| Formula | Space group | System | Theory | Remark | Minimum Al–Al distance at maximum stress among atoms that are neighbors in the unstrained crystal [Å] | d_max(Al–Al) at peak stress over the neighbour pairs of the undeformed lattice [Å] | d_min(Pt–Al) at peak stress (neighbor pairs of the unstrained lattice) [Å] | Maximum Pt–Al bond length at peak stress (bonds as defined in the unstrained crystal) [Å] |
|---|---|---|---|---|---|---|---|---|
| PtAl2 | No. 225 | CaF2 structure, [100] tensile test at a constant negative hydrostatic pressure of magnitude 2 GPa, other stresses relaxed, stress and strain zeroed at that pressure | DFT (r2SCAN) | past the first instability in r2SCAN | 2.62 | 4.52 | 2.92 | 2.92 |